Crystal & Space group & Theory & Remark & Result \\
\hline
In3Zn & Pm-3m & PBEsol & - & lowest optical phonon at the zone centre (negative if imaginary) 49.33 cm⁻¹ \\
AlTlF4 & P4/mmm & LDA & - & theoretical band gap 3.9 eV \\
AgH4MoNO4 & I-4 & rVV10 & - & lowest optical phonon at the zone centre (negative if imaginary) -122.6 cm⁻¹ \\
LaTeF & P-6m2 & PET-MAD-S 1.6 (machine-learned potential) & without LO-TO splitting & highest zone-center phonon 244 cm-1 \\
NbIr3 & Pm-3m & r2SCAN & - & formation energy -0.7 eV/atom \\
Y2ScInN4 & P4/mmm & HSE06 & - & theoretical band gap 0.7 eV \\
BaPbSSe & R3m & r2SCAN & - & hole mass (harmonic mean over directions) 0.434 m_e \\
Zn4RuMn & P4/mmm & LDA & - & magnetic moment 0.4 μB/atom \\